When an inhibitor layer of (dimethylamino)trimethylsilane (bound by SiMe3(NMe2) → SiC5H14N* + ½ H2) on bare Ru(0001) (1.57 nm² cell) is calculated with rev-vdW-DF2//r²SCAN+rVV10 (remark: r2SCAN+rVV10 missed its lab check on layers' densities and losses), the ΔE per molecule added, θ = 0 → 0.6 nm⁻² is -1.35 eV, the ΔE per molecule added, θ = 0.6 → 1.3 nm⁻² is -1.10 eV, the ΔE per molecule added, θ = 1.3 → 1.9 nm⁻² is -0.98 eV and the ΔE per molecule added, θ = 1.9 → 2.5 nm⁻² is 0.11 eV. When an ordered monolayer of the thiol C8H18S (R-SH → RS* + H*, R = octyl, H* on a surface anion) on bare (10-10) surface of GaN is calculated with r²SCAN+rVV10 on rev-vdW-DF2 geometries (remark: not checked against measurements; a small difference, which magnifies errors), the incremental reaction energy per added molecule (2.43 → 3.04 nm⁻², negative if exothermic) is -4.2 eV and the incremental reaction energy per added molecule (3.04 → 4.06 nm⁻², negative if exothermic) is -3.3 eV. We ran r²SCAN+rVV10 on rev-vdW-DF2 geometries on an ordered monolayer of the phosphonic acid C4H11O3P (R-PO(OH)2 → RPO3* + H2, R = butyl) on (100) face of bare copper (remark: not checked against measurements; a small difference, which magnifies errors) and found that its incremental reaction energy per added molecule (3.94 → 4.51 nm⁻², negative if exothermic) is 0.5 eV and its incremental reaction energy per added molecule (4.51 → 5.26 nm⁻², negative if exothermic) is 3.0 eV. When an inhibitor layer of 1-hexyne (bound by BuCCH → C6H9* + ½ H2) on bare tungsten(110) (1.48 nm² of surface per supercell) is calculated with optB88-vdW//r²SCAN+rVV10 (remark: r2SCAN+rVV10 missed its lab check on layers' densities and losses), the ΔE per molecule added, θ = 4 → 4.7 nm⁻² is -3.18 eV. We ran r²SCAN+rVV10 on an inhibitor layer of trimethoxy(propyl)silane (bound by Si(nPr)(OMe)3 → SiC6H15O3* + ½ H2) on bare platinum(111) (1.67 nm² of surface per supercell) (remark: this method missed its lab check on layers' densities and losses) and found that its ΔE per molecule added, θ = 0 → 0.6 nm⁻² is -1.28 eV, its ΔE per molecule added, θ = 0.6 → 1.2 nm⁻² is -1.06 eV, its ΔE per molecule added, θ = 1.2 → 1.8 nm⁻² is -0.97 eV and its ΔE per molecule added, θ = 1.8 → 2.4 nm⁻² is 0.34 eV. We ran ωB97M-V//r²SCAN+rVV10 on an inhibitor layer of tris(dimethylamino)(methyl)silane (bound by SiMe(NMe2)3 + H* → SiC5H15N2* + C2H7N) on methylated a-SiO2 representing SiOCH, with surface densities of 2.8 nm⁻² for Si-CH3 and 1.4 nm⁻² for OH (1.45 nm² of surface per supercell) (remark: r2SCAN+rVV10 missed its lab check on layers' densities and losses; another form might fill its gaps; one patch of a glass that a learned potential made; the slab may have a lower form) and found that its ΔE per molecule added, θ = 0 → 0.7 nm⁻² is -1.24 eV and its ΔE per molecule added, θ = 0.7 → 1.4 nm⁻² is 0.10 eV. We ran r²SCAN+rVV10 on an inhibitor layer of butylphosphonic acid (bound by BuPO3H2 → PC4H10O3* + H*) on native oxide of Co metal (wurtzite CoO(0001) model, 5.7 bridging OH groups per nm²) (1.40 nm² of surface per supercell) (remark: this method missed its lab check on layers' densities and losses; some protons have moved) and found that its ΔE per molecule added, θ = 0 → 0.7 nm⁻² is -3.22 eV, its ΔE per molecule added, θ = 0.7 → 1.4 nm⁻² is -3.70 eV, its ΔE per molecule added, θ = 1.4 → 2.1 nm⁻² is -3.60 eV, its ΔE per molecule added, θ = 2.1 → 2.8 nm⁻² is -2.16 eV and its ΔE per molecule added, θ = 2.8 → 3.6 nm⁻² is -1.18 eV. When an inhibitor layer of benzoic acid (bound by PhCOOH + OH* → C7H5O2* + H2O) on amorphous Al2O3 with 7.2 OH per 100 Å² of surface (1.11 nm² of surface per supercell) is calculated with ωB97M-V//r²SCAN+rVV10 (remark: r2SCAN+rVV10 missed its lab check on layers' densities and losses; one patch of a glass that a learned potential made; the slab has a lower form), the ΔE per molecule added, θ = 0 → 0.9 nm⁻² is -0.97 eV, the ΔE per molecule added, θ = 0.9 → 1.8 nm⁻² is -0.98 eV, the ΔE per molecule added, θ = 1.8 → 2.7 nm⁻² is -0.64 eV, the ΔE per molecule added, θ = 2.7 → 3.6 nm⁻² is -0.47 eV, the ΔE per molecule added, θ = 3.6 → 4.5 nm⁻² is -0.85 eV and the ΔE per molecule added, θ = 4.5 → 5.4 nm⁻² is 0.80 eV. When an ordered monolayer of the thiol C2H6S (R-SH → RS* + ½ H2, R = ethyl) on (110) face of bare molybdenum is calculated with optB88-vdW on rev-vdW-DF2 geometries (remark: not checked against measurements; a small difference, which magnifies errors), the incremental reaction energy per added molecule (3.58 → 4.09 nm⁻², negative if exothermic) is -2.2 eV and the incremental reaction energy per added molecule (4.09 → 4.77 nm⁻², negative if exothermic) is -2.3 eV. When an ordered monolayer of the carboxylic acid C5H10O2 (R-COOH → RCOO* + H*, R = butyl, H* on a surface anion) on anatase-type TiO2 with a clean exposed (101) plane is calculated with BEEF-vdW on rev-vdW-DF2 geometries (remark: not checked against measurements; a small difference, which magnifies errors; at one density or more, protons moved, so the layer isn't quite the equation's product), the incremental reaction energy per added molecule (3.45 → 5.17 nm⁻², negative if exothermic) is -1.1 eV. When an inhibitor layer of butanoic acid (bound by nPrCOOH → C4H7O2* + ½ H2) on bare TiN(100) slab (1.78 nm² of surface per supercell) is calculated with r²SCAN+rVV10 (remark: this method missed its lab check on layers' densities and losses; its electronic state is in doubt), the ΔE per molecule added, θ = 0 → 0.6 nm⁻² is -2.63 eV, the ΔE per molecule added, θ = 0.6 → 1.1 nm⁻² is -2.71 eV, the ΔE per molecule added, θ = 1.1 → 1.7 nm⁻² is -2.72 eV, the ΔE per molecule added, θ = 1.7 → 2.2 nm⁻² is -2.74 eV, the ΔE per molecule added, θ = 2.2 → 3.4 nm⁻² is -2.78 eV and the ΔE per molecule added, θ = 3.4 → 3.9 nm⁻² is -2.57 eV. When an inhibitor layer of 1-hexyne (bound by BuCCH + OH* → C6H9* + H2O) on amorphous HfO2 with 6.7 OH per 100 Å² of surface (1.19 nm² of surface per supercell) is calculated with rev-vdW-DF2//r²SCAN+rVV10 (remark: r2SCAN+rVV10 missed its lab check on layers' densities and losses; one patch of a glass that a learned potential made; the full layer is unfavourable at 200 °C and 100 Pa), the ΔE per molecule added, θ = 4.2 → 5 nm⁻² is 0.79 eV and the ΔE per molecule added, θ = 5 → 5.9 nm⁻² is 1.13 eV. When an inhibitor layer of acetic acid (bound by AcOH + OH* → C2H3O2* + H2O) on Cu native-oxide surrogate, Cu2O(100) with 5.6 bridging OH per square nanometer (1.43 nm² of surface per supercell) is calculated with optB88-vdW//r²SCAN+rVV10 (remark: r2SCAN+rVV10 missed its lab check on layers' densities and losses), the ΔE per molecule added, θ = 0 → 0.7 nm⁻² is -0.24 eV, the ΔE per molecule added, θ = 0.7 → 1.4 nm⁻² is -0.04 eV, the ΔE per molecule added, θ = 1.4 → 2.1 nm⁻² is -0.51 eV, the ΔE per molecule added, θ = 2.1 → 2.8 nm⁻² is -0.14 eV, the ΔE per molecule added, θ = 2.8 → 3.5 nm⁻² is -0.36 eV and the ΔE per molecule added, θ = 3.5 → 4.2 nm⁻² is -0.35 eV. We ran optB88-vdW on rev-vdW-DF2 geometries on an ordered monolayer of the silanetriol C8H20O3Si (O-H* + R-Si(OH)3 → O-Si(OH)2R* + H2O, R = octyl) on β-Si3N4(0001) with OH at 6.0 × 10¹⁴ cm⁻² and NH at 6.0 × 10¹⁴ cm⁻² (remark: not checked against measurements; the silanes aren't cross-linked; a small difference, which magnifies errors) and found that its incremental reaction energy per added molecule (2.00 → 4.00 nm⁻², negative if exothermic) is -1.1 eV. When an inhibitor layer of butylphosphonic acid (bound by BuPO3H2 → PC4H10O3* + H*) on AlN(0001), with NH2 on three in four of the top Al atoms and NH3 on the rest (1.00 nm² cell) is calculated with rev-vdW-DF2//r²SCAN+rVV10 (remark: r2SCAN+rVV10 missed its lab check on layers' densities and losses; the polar slab has an unscreened field; this layer may not form), the ΔE per molecule added, θ = 0 → 1 nm⁻² is -1.46 eV, the ΔE per molecule added, θ = 1 → 2 nm⁻² is -1.72 eV, the ΔE per molecule added, θ = 2 → 3 nm⁻² is -1.42 eV, the ΔE per molecule added, θ = 3 → 4 nm⁻² is -1.51 eV and the ΔE per molecule added, θ = 4 → 5 nm⁻² is -0.35 eV. We ran ωB97M-V//r²SCAN+rVV10 on an inhibitor layer of aniline (bound by aniline → C6H6N* + H*, opening a bond of the surface) on H/Si(100)-(2×1) at one H per dimer atom (1.18 nm² of surface per supercell) (remark: r2SCAN+rVV10 missed its lab check on layers' densities and losses; this layer may not form) and found that its ΔE per molecule added, θ = 0 → 0.8 nm⁻² is -0.77 eV, its ΔE per molecule added, θ = 0.8 → 1.7 nm⁻² is -1.19 eV, its ΔE per molecule added, θ = 1.7 → 2.5 nm⁻² is -0.65 eV and its ΔE per molecule added, θ = 2.5 → 3.4 nm⁻² is -0.74 eV. When an ordered monolayer of the thiol C8H18S (R-SH → RS* + H*, R = octyl, H* on a surface anion) on bare rutile SnO2(110) is calculated with BEEF-vdW on rev-vdW-DF2 geometries (remark: not checked against measurements; sensitive to the slab's thickness; a small difference, which magnifies errors), the incremental reaction energy per added molecule (2.33 → 3.11 nm⁻², negative if exothermic) is -1.4 eV. We ran BEEF-vdW on rev-vdW-DF2 geometries on an ordered monolayer of the sulfonic acid C12H26O3S (R-SO3H → RSO3* + ½ H2, R = dodecyl) on bare Co(0001) (remark: not checked against measurements; a small difference, which magnifies errors) and found that its incremental reaction energy per added molecule (3.17 → 3.81 nm⁻², negative if exothermic) is 0.2 eV and its incremental reaction energy per added molecule (3.81 → 4.76 nm⁻², negative if exothermic) is -1.6 eV.